Calculated properties

[transition-state theory on rev-vdW-DF2//r2SCAN+rVV10] amorphous Si₃N₄ with 4.3 NH₂ and 4.3 NH per 100 Å² of surface, reaction N-H* + MoCp2H2 → N-MoH(C5H5)2* + H2 (MoCp2H2 = bis(cyclopentadienyl)dihydridomolybdenum) at a full inhibitor layer of acetic acid (bound by AcOH + NH2* → C2H3O2* + NH3; 4.3 per nm²), less one molecule per cell,, in-plane cell area 1.16 nm², pressure of the gas 10 Pa (remark: not checked against measurements; a structure isn't fully relaxed; from a constrained structure, not a true saddle; its edge-sharing tetrahedra may be unusually reactive; one patch of a glass that a learned potential made; the slab has a lower form; with estimated vibrations): lg(r_net / s⁻¹) per site, competing pathways excluded, T = 150 °C = -31.9, lg(r_net / s⁻¹) per site, competing pathways excluded, T = 250 °C = -26.1, lg(r_net / s⁻¹) per site, competing pathways excluded, T = 350 °C = -22.2
[transition-state theory on HSE06-D3(BJ)//r2SCAN+rVV10] OH-terminated amorphous HfO₂ (6.7 OH nm⁻²), reaction HfCl4 → HfCl3* + Cl* at a full inhibitor layer of butyl(dimethylamino)dimethylsilane (bound by SiMe2(nBu)(NMe2) + H* → SiC6H15* + C2H7N; 2.5 per nm²), less one molecule per cell,, in-plane cell area 1.19 nm², pressure of the gas 10 Pa (remark: not checked against measurements; an unconfirmed saddle; one patch of a glass that a learned potential made; the product can fall back, so it assumes a further step that takes 1 s; with estimated vibrations): lg(r_net / s⁻¹) per site, competing pathways excluded, T = 150 °C = -5.8, lg(r_net / s⁻¹) per site, competing pathways excluded, T = 250 °C = -4.1, lg(r_net / s⁻¹) per site, competing pathways excluded, T = 350 °C = -3.6
[transition-state theory on HSE06-D3(BJ)//r2SCAN+rVV10] wurtzite CoO(0001) with 5.7 bridging OH per nm² (a model of cobalt's native oxide), reaction C6H11* + H2O → C6H12O + H* at a full inhibitor layer of 3-hexyne (bound by hexyne + H* → C6H11*; 2.8 per nm²), 1.40 nm² cell, gas at 10 Pa (remark: r2SCAN+rVV10 missed its lab check on layers' densities and losses; a higher saddle may lie on the way; a lower path may exist; includes a rearrangement of the surface; with estimated vibrations): lg(r_net / s⁻¹) per site, competing pathways excluded, T = 150 °C = -17.2, lg(r_net / s⁻¹) per site, competing pathways excluded, T = 250 °C = -13.8, lg(r_net / s⁻¹) per site, competing pathways excluded, T = 350 °C = -11.4, lg(r_net / s⁻¹) per site, competing pathways excluded, T = 450 °C = -9.7
[transition-state theory on optB88-vdW//r2SCAN+rVV10] clean molybdenum (110) surface, reaction MoCl5 → MoCl4* + Cl* at a full inhibitor layer of phenylphosphonic acid (bound by PhPO3H2 → PC6H6O3* + ½ H2; 2.0 per nm²), in-plane cell area 1.54 nm², pressure of the gas 10 Pa (remark: not checked against measurements; each molecule is taken to wait as the bound ion; from a constrained structure, not a true saddle; other bonds change too; the adsorbed precursor is ionized, so this holds only at about one per cell; the inhibitors move aside, over an unknown barrier; with estimated vibrations): lg(r_net / s⁻¹) per site, competing pathways excluded, T = 250 °C = 0.2, lg(r_net / s⁻¹) per site, competing pathways excluded, T = 400 °C = 2.8, lg(r_net / s⁻¹) per site, competing pathways excluded, T = 550 °C = 3.5
[transition-state theory on r2SCAN+rVV10] amorphous MoO₃ slab with a surface OH density of 4.1 per nm², modeling the native oxide on molybdenum, reaction Ru(EtCp)2 → C14H17Ru* + H* (by C-H scission, and then H2O leaves to the gas; Ru(EtCp)2 = bis(ethylcyclopentadienyl)ruthenium) at a full inhibitor layer of 3-hexyne (bound by hexyne + H* → C6H11*; 2.7 per nm²), less one molecule per cell,, in-plane cell area 1.46 nm², pressure of the gas 10 Pa (remark: not checked against measurements; from a constrained structure, not a true saddle; one patch of a glass that a learned potential made; with estimated vibrations): lg(r_net / s⁻¹) per site, competing pathways excluded, T = 150 °C = -7.0, lg(r_net / s⁻¹) per site, competing pathways excluded, T = 250 °C = -5.9, lg(r_net / s⁻¹) per site, competing pathways excluded, T = 350 °C = -5.1
[transition-state theory on optB88-vdW//r2SCAN+rVV10] clean tungsten (110) surface, reaction Hf(NMe2)4 → Hf(NMe2)3* + NMe2* (Hf(NMe2)4 = tetrakis(dimethylamido)hafnium) at a full inhibitor layer of phenol (bound by phenol → C6H5O* + ½ H2; 2.7 per nm²), in-plane cell area 1.48 nm², pressure of the gas 10 Pa (remark: not checked against measurements; the product can fall back, so it assumes a further step that takes 1 s; with estimated vibrations): lg(r_net / s⁻¹) per site, competing pathways excluded, T = 150 °C = -13.0, lg(r_net / s⁻¹) per site, competing pathways excluded, T = 250 °C = -14.3, lg(r_net / s⁻¹) per site, competing pathways excluded, T = 350 °C = -15.1
[transition-state theory on optB88-vdW//r2SCAN+rVV10] Ru(0001) surface covered by disordered RuO₂ with 3.8 OH/nm² (Ru native-oxide model), reaction Ru(EtCp)2 → C14H17Ru* + H* (by C-H scission, on the surface's metal atoms; Ru(EtCp)2 = bis(ethylcyclopentadienyl)ruthenium) at a full inhibitor layer of (dimethylamino)trimethylsilane (bound by SiMe3(NMe2) + H* → SiC3H9* + C2H7N; 2.5 per nm²), less one molecule per cell,, in-plane cell area 1.57 nm², pressure of the gas 10 Pa (remark: not checked against measurements; from a constrained structure, not a true saddle; its electronic state is in doubt; one patch of a glass that a learned potential made; other bonds change too; the product can fall back, so it assumes a further step that takes 1 s; with estimated vibrations): lg(r_net / s⁻¹) per site, competing pathways excluded, T = 150 °C = -10.6, lg(r_net / s⁻¹) per site, competing pathways excluded, T = 250 °C = -11.4, lg(r_net / s⁻¹) per site, competing pathways excluded, T = 350 °C = -11.9
[transition-state theory on optB88-vdW//r2SCAN+rVV10] clean copper (111) surface, reaction [C3H7O]* + Ru(EtCp)2 → EtCp* + [C3H7O]Ru(EtCp) (Ru(EtCp)2 = bis(ethylcyclopentadienyl)ruthenium) at a full inhibitor layer of isopropanol (bound by iPrOH → C3H7O* + ½ H2; 3.4 per nm²), in-plane cell area 1.48 nm², pressure of the gas 10 Pa (remark: not checked against measurements; a lower path may exist; an inhibitor lifts off the surface, over an unknown barrier; from a constrained structure, not a true saddle; includes a rearrangement of the surface; the products lie above the transition state; the top may be a constrained point on the way into the layer; with estimated vibrations): lg(r_net / s⁻¹) per site, competing pathways excluded, T = 150 °C = -24.3, lg(r_net / s⁻¹) per site, competing pathways excluded, T = 250 °C = -19.0, lg(r_net / s⁻¹) per site, competing pathways excluded, T = 350 °C = -15.4
[transition-state theory on rev-vdW-DF2//r2SCAN+rVV10] clean ruthenium (0001) surface, reaction C6H18NSi2* + H2 → SiMe3(NHSiMe3) + H* at a full inhibitor layer of hexamethyldisilazane (bound by SiMe3(NHSiMe3) → Si2C6H18N* + ½ H2; 1.9 per nm²), in-plane cell area 1.57 nm², pressure of the gas 10 Pa (remark: r2SCAN+rVV10 missed its lab check on layers' densities and losses; a barrierless path may exist; a higher saddle may lie on the way; the loss may only thin the layer): lg(r_net / s⁻¹) per site, competing pathways excluded, T = 150 °C = -1.4, lg(r_net / s⁻¹) per site, competing pathways excluded, T = 250 °C = 1.0, lg(r_net / s⁻¹) per site, competing pathways excluded, T = 350 °C = 1.5, lg(r_net / s⁻¹) per site, competing pathways excluded, T = 450 °C = 1.8
[transition-state theory on ωB97M-V//r2SCAN+rVV10] OH-terminated amorphous SiO₂ (4.1 OH nm⁻²), reaction O-H* + GaCl3 → O-GaCl2* + HCl at a full inhibitor layer of (dimethylamino)trimethylsilane (bound by SiMe3(NMe2) + H* → SiC3H9* + C2H7N; 2.8 per nm²), in-plane cell area 1.45 nm², pressure of the gas 10 Pa (remark: not checked against measurements; includes a rearrangement of the surface; one patch of a glass that a learned potential made; the slab has a lower form; with estimated vibrations): lg(r_net / s⁻¹) per site, competing pathways excluded, T = 150 °C = -1.2, lg(r_net / s⁻¹) per site, competing pathways excluded, T = 250 °C = -1.1, lg(r_net / s⁻¹) per site, competing pathways excluded, T = 350 °C = -1.1
[transition-state theory on r2SCAN+rVV10] bare TiN(100), reaction [C2H3O2]* + Mo(CO)6 → [C2H3O2]Mo(CO)5* + CO at a full inhibitor layer of acetic acid (bound by AcOH → C2H3O2* + ½ H2; 5.6 per nm²), 1.78 nm² cell, gas at 10 Pa (remark: not checked against measurements; other bonds change too; with estimated vibrations): lg(r_net / s⁻¹) per site, competing pathways excluded, T = 150 °C = -23.7, lg(r_net / s⁻¹) per site, competing pathways excluded, T = 250 °C = -19.6, lg(r_net / s⁻¹) per site, competing pathways excluded, T = 350 °C = -16.7
[transition-state theory on HSE06-D3(BJ)//r2SCAN+rVV10] hydroxylated m-ZrO₂(1̄11), bridging OH coverage 4.5 nm⁻², reaction MoCl5 → MoCl4* + Cl* at a full inhibitor layer of ethanol (bound by EtOH + OH* → C2H5O* + H2O; 4.5 per nm²), in-plane cell area 1.33 nm², pressure of the gas 10 Pa (remark: not checked against measurements; from a constrained structure, not a true saddle; in the adsorbed product the ligand only bridges to the surface; no saddle was found; the product can fall back, so it assumes a further step that takes 1 s; with estimated vibrations): lg(r_net / s⁻¹) per site, competing pathways excluded, T = 250 °C = 0.1, lg(r_net / s⁻¹) per site, competing pathways excluded, T = 400 °C = -3.0, lg(r_net / s⁻¹) per site, competing pathways excluded, T = 550 °C = -5.0
[transition-state theory on r2SCAN+rVV10] dimerized Si(100)-(2×1) surface saturated with one H atom per dimer atom, reaction Si-H* + Hf(OiPr)4 → Si-Hf(OiPr)3* + iPrOH (Hf(OiPr)4 = tetraisopropoxohafnium), in-plane cell area 2.36 nm², pressure of the gas 10 Pa (remark: this method missed its lab check on sticking probabilities; with estimated vibrations): lg(r_net / s⁻¹) per site, competing pathways excluded, T = 150 °C = -8.6, lg(r_net / s⁻¹) per site, competing pathways excluded, T = 250 °C = -7.4, lg(r_net / s⁻¹) per site, competing pathways excluded, T = 350 °C = -6.6, lg(r_net / s⁻¹) per site, competing pathways excluded, T = 450 °C = -6.0
[transition-state theory on rev-vdW-DF2//r2SCAN+rVV10] bare CoSi₂(111) with the surface stacking sequence Si/Co/Si, reaction Ru(tmm)(CO)3 → Ru(tmm)(CO)2* + CO* (Ru(tmm)(CO)3 = tricarbonyl(trimethylenemethane)ruthenium) at a full inhibitor layer of (dimethylamino)trimethylsilane (bound by SiMe3(NMe2) → SiC5H14N* + H*; 2.7 per nm²), in-plane cell area 1.10 nm², pressure of the gas 10 Pa (remark: not checked against measurements; a higher saddle may lie on the way; a spectator ligand has slipped on or left its metal; from a constrained structure, not a true saddle; the product can fall back, so it assumes a further step that takes 1 s; the top may be a constrained point on the way into the layer; with estimated vibrations): lg(r_net / s⁻¹) per site, competing pathways excluded, T = 150 °C = -38.3, lg(r_net / s⁻¹) per site, competing pathways excluded, T = 250 °C = -34.0, lg(r_net / s⁻¹) per site, competing pathways excluded, T = 350 °C = -31.1
[transition-state theory on r2SCAN+rVV10] bare C54-TiSi2(001), reaction Si(nPr)(OMe)3 → C6H15O3Si* + H* (by C-H scission; Si(nPr)(OMe)3 = trimethoxy(propyl)silane), 1.57 nm² cell, gas at 10 Pa (remark: this method missed its lab check on sticking probabilities; a lower, reacted state exists; assumes that the H is carried off; includes a rearrangement of the surface; the slab has a lower form): lg(r_net / s⁻¹) per site, competing pathways excluded, T = 150 °C = -0.2, lg(r_net / s⁻¹) per site, competing pathways excluded, T = 250 °C = 2.3, lg(r_net / s⁻¹) per site, competing pathways excluded, T = 350 °C = 3.8, lg(r_net / s⁻¹) per site, competing pathways excluded, T = 450 °C = 3.5
[transition-state theory on HSE06-D3(BJ)//r2SCAN+rVV10] dimerized Ge(100)-(2×1) surface saturated with one H atom per dimer atom, reaction HfCl4 → HfCl3* + Cl*, in-plane cell area 1.28 nm², pressure of the gas 10 Pa (remark: r2SCAN+rVV10 missed its lab check on sticking probabilities; the product can fall back, so it assumes a further step that takes 1 s; with estimated vibrations): lg(r_net / s⁻¹) per site, competing pathways excluded, T = 150 °C = -18.5, lg(r_net / s⁻¹) per site, competing pathways excluded, T = 250 °C = -17.6, lg(r_net / s⁻¹) per site, competing pathways excluded, T = 350 °C = -16.9, lg(r_net / s⁻¹) per site, competing pathways excluded, T = 450 °C = -16.4
[transition-state theory on rev-vdW-DF2//r2SCAN+rVV10] clean platinum (111) surface, reaction [C4H7O]* + MoCl5 → Cl* + [C4H7O]MoCl4* at a full inhibitor layer of butanal (bound by butanal → C4H7O* + ½ H2; 5.4 per nm²), in-plane cell area 1.67 nm², pressure of the gas 10 Pa (remark: not checked against measurements; an unconfirmed saddle; the adsorbed precursor is ionized, so this holds only at about one per cell; the product can fall back, so it assumes a further step that takes 1 s; the reference layer relaxed to a lower form; with estimated vibrations): lg(r_net / s⁻¹) per site, competing pathways excluded, T = 250 °C = -25.1, lg(r_net / s⁻¹) per site, competing pathways excluded, T = 400 °C = -22.6, lg(r_net / s⁻¹) per site, competing pathways excluded, T = 550 °C = -20.9
[transition-state theory on ωB97M-V//r2SCAN+rVV10] amorphous Ta₂O₅ with 4.7 OH/nm² after Ru(chd)(CO)₃ → Ru(chd)(CO)₂* + CO, reaction Ru(chd)(CO)2* + H2 → Ru(chd)(CO)2(H2) (which leaves the surface), in-plane cell area 1.27 nm², pressure of the gas 10 Pa (remark: not checked against measurements; one patch of a glass that a learned potential made; the precursor's own reaction is doubtful; the saddle may be that of another motion; the slab has a lower form): lg(r_net / s⁻¹) per site, competing pathways excluded, T = 150 °C = -2.2, lg(r_net / s⁻¹) per site, competing pathways excluded, T = 250 °C = -0.9, lg(r_net / s⁻¹) per site, competing pathways excluded, T = 350 °C = 0.0, lg(r_net / s⁻¹) per site, competing pathways excluded, T = 450 °C = 0.6
[transition-state theory on optB88-vdW//r2SCAN+rVV10] clean cobalt (0001) surface, reaction C2H3O2* → C2H3O* + O* at a full inhibitor layer of acetic acid (bound by AcOH → C2H3O2* + ½ H2; 6.8 per nm²), 1.47 nm² of surface per supercell (remark: r2SCAN+rVV10 missed its lab check on layers' densities and losses; faster ways of decomposing weren't searched; other bonds change too; the product can fall back, so it assumes a further step that takes 1 s; the products may lie far above their lowest places; with estimated vibrations): lg(r_net / s⁻¹) per site, competing pathways excluded, T = 150 °C = -11.3, lg(r_net / s⁻¹) per site, competing pathways excluded, T = 250 °C = -9.2, lg(r_net / s⁻¹) per site, competing pathways excluded, T = 350 °C = -7.7, lg(r_net / s⁻¹) per site, competing pathways excluded, T = 450 °C = -6.7
[transition-state theory on rev-vdW-DF2//r2SCAN+rVV10] wurtzite ZnO(0001) surface hydroxylated with 5.6 OH/nm² at bridging sites, reaction Hf(NMe2)4 → Hf(NMe2)3* + NMe2* (Hf(NMe2)4 = tetrakis(dimethylamido)hafnium) at a full inhibitor layer of aniline (bound by aniline + OH* → C6H6N* + H2O; 4.9 per nm²), less one molecule per cell,, in-plane cell area 1.44 nm², pressure of the gas 10 Pa (remark: not checked against measurements; from a constrained structure, not a true saddle; the final products' energy is unknown; the polar slab has an unscreened field; with estimated vibrations): lg(r_net / s⁻¹) per site, competing pathways excluded, T = 150 °C = -51.4, lg(r_net / s⁻¹) per site, competing pathways excluded, T = 250 °C = -43.0, lg(r_net / s⁻¹) per site, competing pathways excluded, T = 350 °C = -37.3
[transition-state theory on optB88-vdW//r2SCAN+rVV10] clean rhodium (111) surface, reaction Hf(NMe2)4 → C8H23HfN4* + H* (by C-H scission; Hf(NMe2)4 = tetrakis(dimethylamido)hafnium) at a full inhibitor layer of butanethiol (bound by BuSH → C4H9S* + ½ H2; 7.0 per nm²), in-plane cell area 0.99 nm², pressure of the gas 10 Pa (remark: not checked against measurements; a surface atom is drawn up, over an unknown barrier; from a constrained structure, not a true saddle; its electronic state is in doubt; r2SCAN+rVV10's magnetism here may be an artefact; the final products' energy is unknown; with estimated vibrations): lg(r_net / s⁻¹) per site, competing pathways excluded, T = 150 °C = -86.0, lg(r_net / s⁻¹) per site, competing pathways excluded, T = 250 °C = -70.9, lg(r_net / s⁻¹) per site, competing pathways excluded, T = 350 °C = -60.6
[transition-state theory on HSE06-D3(BJ)//r2SCAN+rVV10] Cu2O(100) with 5.6 bridging OH per nm² (a model of copper's native oxide), reaction O-H* + HfCl4 → O-HfCl3* + HCl at a full inhibitor layer of acetylacetone (enol) (bound by Hacac + OH* → C5H7O2* + H2O; 2.8 per nm²), less one molecule per cell,, 1.43 nm² cell, gas at 10 Pa (remark: not checked against measurements; the inhibitors move aside, over an unknown barrier; with estimated vibrations): lg(r_net / s⁻¹) per site, competing pathways excluded, T = 150 °C = -2.0, lg(r_net / s⁻¹) per site, competing pathways excluded, T = 250 °C = 0.9, lg(r_net / s⁻¹) per site, competing pathways excluded, T = 350 °C = 2.8